We ran r²SCAN+rVV10 on the reaction [C5H13O2Si]* + Ru(tmm)(CO)3 → [C5H13O2Si]Ru(tmm)(CO)2* + CO (Ru(tmm)(CO)3 = tricarbonyl(trimethylenemethane)ruthenium) at a full inhibitor layer of trimethoxy(propyl)silane (bound by Si(nPr)(OMe)3 + H* → SiC5H13O2* + CH4O; 2.8 per nm²), less one molecule per cell, on amorphous SiO2 surface with an OH density of 4.1 nm⁻² (in-plane cell area 1.45 nm²) (remark: an unconfirmed saddle; one patch of a glass that a learned potential made; the slab has a lower form) and found that its transition-state Bader charge of the reacting O atom is -1.42 e, its transition-state Bader charge of the reacting Ru atom is 0.88 e and its transition-state Bader charge of the reacting C atom is 1.14 e.